DFT results

At the RPBE on r²SCAN geometries level, the point defect Ta_Mo in Mo3Al in No. 223 (remark: not checked against measurements) shows a defect formation energy of dissolved Ta, chemical potentials fixed by bulk Ta and bulk Mo of -0.10 eV.

At the r2SCAN level, S bound to a monovacancy in Pt (platinum) in No. 225 (S coordinated by 8 Pt, vacancy formation energy included, S referenced to gas-phase S2) (remark: not checked against measurements; run without spin, though r2SCAN would give the crystal moments) shows a heat of solution without zero-point correction of 0.52 eV and a zero-point-corrected energy of solution ΔE_sol of 0.54 eV.